DFT results

Within DD-RSH-CAM, Cs2TeN2 [R-3m, #166] is found to have a calculated bandgap energy of 3.09 eV.
Within HSE06, Pb7Sn3 [C2/m, #12] is found to have a calculated bandgap energy of 0.00 eV.